{"formula": "AlIn3AsSb3", "sg": "Cm, #8", "xc": "EV93", "hole mass (harmonic mean over directions) [m_e]": 0.086}
{"formula": "HgSbO2F", "sg": "P2_1/m, #11", "xc": "DFT-LDA", "hole mass (harmonic mean over directions) [m_e]": 1.113}
{"formula": "magnesium germanium nitride", "sg": "R3m, #160", "xc": "TPSS", "remark": "doubtful: the gap is so narrow that the bands may be inverted", "hole mass (harmonic mean over directions) [m_e]": 0.311}
{"formula": "Ca3MgAs2N6", "sg": "P1, #1", "xc": "r²SCAN+D4", "remark": "doubtful", "hole mass (harmonic mean over directions) [m_e]": 3.314}